Simulation summary

| compound | symmetry | functional | remark | result | lab value |
|---|---|---|---|---|---|
| ordered SnS0.75Se0.25 | Pm | PET-OMat-S (machine-learned potential) | doubtful: it includes the strain energy of another functional's geometry | formation energy -0.45 eV/atom | - |
| hcp Co | - | DFT-PBE | - | density of states within about 0.2 eV of the Fermi level 0.894 states/eV per atom; spin polarisation near the Fermi level -66.06 %; largest spin moment on one atom 1.700 μB | ordered moment = 1.72 μB (for Co, 0 K, neutron diffraction) |